Simulation summary

## dissociation of adsorbed Zn(C$_2$H$_5$)$_2$ into adsorbed Zn(C$_2$H$_5$) and C$_2$H$_5$ on Mo(110) with 2.3 cyclopentadienyl (Cp) per nm² already adsorbed, lateral cell area: 1.75 nm²
rev-vdW-DF2 results
remark: this method missed its lab check on clean surfaces' barriers; no saddle was found on the path; the clean surface's cell may differ in width
shift in the gas-referenced energy maximum of the proposed path relative to the clean surface: 0.23 eV